First-principles data

orthorhombic AlB4N5 (Imm2), neutral Al on the B site (Al_B) (site 2 of 2), 50-atom cell by DD-r2SCANH -> calculated widest band gap in the vicinity of the Fermi level 5.532 eV, calculated E_gap (HOMO-LUMO) 5.532 eV
Sc2Ni3Si (P63/mmc) by PET-OMat-S (machine-learned potential) -> frequency of the lowest Γ-point optical mode (negative values denote imaginary frequencies) 107.7 cm^-1
BaPtPdAl2 (Cmme), (110) surface, 8.9 Å film by HSE06 -> calculated band gap 0.00 eV
TlInSe, (100) surface slab, about 11 Å thick (on the ordered crystal's own axes), with Cs for the outermost Tl by v2-sregTM -> calculated minimum direct band gap 0.489 eV
orthorhombic Mn2CoPdNi4 (Pmmm), Ru on the Co site (Ru_Co), 1 in 4 by PBEsol -> length of lattice vector a 3.571 Å, lattice parameter b 3.602 Å, lattice parameter c 7.098 Å, ⟨dNN⟩ (dopant site, 12-fold coordination) 2.513 Å, change in average atomic volume 0.775 %
TaReS4 (P-1), Cl substituting for S (site 3 of 4), 1 in 24 by r2SCAN+D3(BJ) -> average DOS within approximately ±0.4 eV of the Fermi level 0.237 states/eV per atom
tetragonal ScNi2Cu4 (I4/mmm) by WC -> average DOS within approximately ±0.4 eV of the Fermi level 0.686 states/eV per atom
trigonal V3CoNi2Si3 (P3m1), As on the Si site (As_Si) (site 2 of 3), 1 in 12 by r²SCAN (remark: doubtful) -> average DOS within approximately ±0.4 eV of the Fermi level 0.567 states/eV per atom, spin polarization near the Fermi level 8.07 %, total spin moment ms of the cell 10.21 μ_B, max. atomic spin moment ms 1.399 μ_B